First-principles data

With DFT (r2SCAN), we obtain for ScTaB4 in P6/mmm, #191 a G of 249.2 GPa and a Young's modulus of elasticity of 562 GPa.
Calculations on VIBr2 in Cmcm with r2SCAN+rVV10 yield a formation energy from the elements of -0.98 eV per atom.
With r2SCAN+rVV10, we obtain for InTaS3I in P2_1, #4 a computed Eg of 0.00 eV.
With HSEsol, we obtain for In2IBr in Amm2, #38 a computed Eg^dir of 1.48 eV, a density of 5.41 g/cm3 and an energy relative to competing phases of 13 meV/atom.
With r2SCAN+rVV10, we obtain for Tl3PS4 in P-1, #2 an incompressibility of 23 GPa.
Calculations on TiNbCSe in P-3m1, #164 with DFT-PBE yield a density of 6.79 g/cm3, an energy relative to competing phases of 45 meV/atom, an E_coh of 6.56 eV per atom and a DOS at EF of 0.50 per eV per atom.
With hybrid DFT (HSE06), we obtain for Lu4Hf2O7N2 in C2/m, #12 a computed Eg^dir of 4.59 eV.
With DFT (r2SCAN), we obtain for VFe2Co in Fm-3m a formation energy from the elements of -0.13 eV per atom.
Calculations on palmierite-type Ba3Nb2O8 with DFT (r2SCAN) yield a r2SCAN-calculated ε_inf of 3.53.
Calculations on RbTaTe3 in P6_3/mmc, #194 with hybrid DFT (HSE06) yield a computed Eg of 0.00 eV.
With hybrid DFT (HSE06), we obtain for BaSiH3 in C2/m, #12 a computed Eg^dir of 1.71 eV and a density of 3.28 g/cm3.
With r2SCAN+U+rVV10, we obtain for InCrF3 in P3_121, #152 a computed Eg^dir of 1.56 eV.
With r2SCAN+rVV10, we obtain for HfSnS3 in Pnma, #62 a formation energy from the elements of -1.30 eV per atom.
Calculations on NaFeS2 in P2_1/c, #14 (transition: Néel) with r2SCAN fit to orders yield a mean-field T_N from exchange constants fitted to magnetic orderings of 2356 K, a Curie-Weiss temperature from energy mapping of -2205 K, a width of the magnon spectrum from mapping the energies of magnetic orders onto a spin model of 314 meV and a magnon velocity vm by energy-mapping analysis of 96.9 km s⁻¹.
With r2SCAN+U+rVV10, we obtain for Cs2NbVBr6 in P-3m1 a volume per atom of 32.2 Å3/atom.
With DFT-PBE, we obtain for SnB2O3F2 in P31m a net magnetization of 0.00 μB per atom.